We ran r2SCAN+rVV10 on half-Heusler ThNiSn and found that its total magnetic moment per atom is 0.00 μB per atom.
When monoclinic Ni3Sn4 [No. 12] is calculated with PBEsol, the bulk modulus B is 116 GPa.
We ran the study of a defect (r2SCAN, against HSE06's band edges, with one trapped carrier's self-interaction removed) on the V_Ga defect in cubic GaAl3P4 [No. 215] and found that its ΔE_f of the defect at midgap under optimal growth conditions for its formation is 3.64 eV.
We ran r²SCAN on the orthorhombic Y2Pd5Ga5 (001) surface [No. 47] and found that its surface formation energy is 1.17 J m-2.
When the monoclinic Mg2In5 (51-1) surface [No. 15] is calculated with r²SCAN, the surface formation energy is 0.42 J m-2.
We ran r2SCAN+rVV10 on the tetragonal MgZnSi2P4 (100) surface [No. 82] and found that its surface formation energy is 1.21 J m-2.
When Lu7Pt3 [P63mc] is calculated with r²SCAN, the V/N is 24.8 Å³ per atom.
We ran PBEsol with ACBN0's U's on hexagonal BaGeTeO6 [No. 188] and found that its average ACBN0 Hubbard U on the p orbitals of the most electronegative anion is 7.3 eV.
When rhombohedral Cu4GaP10 [No. 160] is calculated with r²SCAN, the V/N is 16.9 Å³ per atom.
When the (103) surface of LiLaCuGe2 [I-4m2] is calculated with r²SCAN (remark: on the LiGe side of (103), N next to La, H to Ge and La), the dissociation barrier of adsorbed NH3 (r2SCAN) is 1.07 eV, the r²SCAN barrier height E_b for dissociative chemisorption of gaseous NH3 is 0.30 eV and the E_TS(NH3 dissociation, r²SCAN) is 0.302 eV.
When the hexagonal CaCu3Al2 (11-20) surface [No. 191] is calculated with r²SCAN, the workfunction is 3.96 eV.
We ran r²SCAN on the (101) surface of CaMg8Be7Te16 [I-4] and found that its surface formation energy is 0.52 J m-2.